| crystal | system | theory | remark | max. F-Si bond length (adsorbate) [Å] |
|---|---|---|---|---|
| SiF$_{4}$ adsorbed on the Ru/Si-terminated (110) facet of RuSi with CsCl-type structure at an F precoverage of 12.3 per nm² | supercell area of 0.97 nm² | rev-vdW-DF2 | the surface itself rearranges; the layer rearranges into a lower form than its reference; an adsorbed state may be short-lived; the layer has a lower arrangement that the search missed; may include a further rebuilding of the surface | 1.60 |